Simulation summary

According to DFT-r2SCAN, Li4Ag2F11 (Amm2) has a calculated bandgap energy of 0.6 eV. At the DFT-r2SCAN level, the sodium strontium ruthenium germanide NaSrRu4Ge4 (F222, No. 22) shows a volumetric mass density of 6.64 g/cm³, an energy above the convex hull of competing phases of 29 meV per atom, a cohesive energy (E_coh) of 4.71 eV per atom and a density of states at the Fermi energy of 0.29 per eV per atom. According to DFT-r2SCAN, the yttrium cobalt boride YCo4B4 (P4_2/nmc, No. 137) (spin polarization neglected) has a bulk modulus B0 of 245 GPa. According to HSEsol, the lithium strontium arsenide Li2SrAs2 (I4/mmm, No. 139) has a calculated smallest valence-to-conduction band separation at the same k-point of 0.96 eV, a volumetric mass density of 4.20 g/cm³ and an energy above the convex hull of competing phases of -9 meV per atom. According to DFT-PBE, the lithium iron nitride Li3FeN2 (Ibam, No. 72) has a magnetic moment per atom of 0.0 μ_B/atom. At the r2SCAN+U level, the sodium iron oxide Na4Fe7O12 (C2, No. 5) shows a magnetic moment per atom of 1.1 μ_B/atom. According to DFT-r2SCAN, the lithium tantalum nitride LiTaN2 (P-3m1, No. 164) has an atomic volume of 11 A^3/atom. According to r2SCAN+rVV10, Al2(CN2)3 (C2/m) has an atomic volume of 10 A^3/atom. According to DFT-HSE06, the cesium indium phosphide CsInP2 (P2_1, No. 4) has a calculated smallest valence-to-conduction band separation at the same k-point of 2.48 eV. According to r2SCANh, the lithium copper beryllium sulfide LiCuBeS2 (Fdd2, No. 43) has a calculated smallest valence-to-conduction band separation at the same k-point of 2.93 eV, a volumetric mass density of 3.12 g/cm³ and an energy above the convex hull of competing phases of 123 meV per atom. According to r2SCAN+U, Fe5O4(BO3)2 (P1, No. 1) has a magnetic moment per atom of 0.2 μ_B/atom. According to DFT-r2SCAN, GdOF (I4/m, No. 87) has a magnetic moment per atom of 0.0 μ_B/atom. At the DFT-HSE06 level, Cs3PS3 (R3m) shows a calculated smallest valence-to-conduction band separation at the same k-point of 3.42 eV. At the DFT-r2SCAN level, Ce2MgOs (P4/mmm) shows a largest atom-resolved magnetic moment of 0.40 μ_B, a net magnetization of 0.12 T, an unsigned degree of spin polarisation at EF of 9 % and an energy of the lowest non-ferromagnetic order relative to the ferromagnetic state of 4 meV per magnetic atom. At the DFT-PBE level, Nb2SiB (R-3m, No. 166) shows an atomic volume of 15 A^3/atom. At the DFT-PBE level, CsNpO4 (Cmcm) (no spin) shows a volumetric mass density of 5.85 g/cm³ and a cohesive energy (E_coh) of 5.52 eV per atom.